Compound, System, Theory, Remark, Vacancy-hop activation energy relative to Cu self-diffusion (migration barrier difference minus binding energy) [eV]
Na on Cu's site in amorphous Cu50Ta50, mean over sites, RPBE on r2SCAN geometries, the same calculation in r2SCAN missed its lab check; a learned potential made the glass; only 1 site gave a value; sites were chosen for an easy hop of the host's atom, -0.56
Mg on Cu's site in amorphous Cu50Ta50, mean over sites, RPBE on r2SCAN geometries, the same calculation in r2SCAN missed its lab check; a learned potential made the glass; only 1 site gave a value; sites were chosen for an easy hop of the host's atom, -0.34